Mo2SnS6 (space group P-3m1); LAK (remark: doubtful: it includes the strain energy of another functional's geometry); heat of formation: -0.52 eV atom⁻¹
YNaSe2 (space group P-3m1, trigonal); DFT (LDA); heat of formation: -1.71 eV atom⁻¹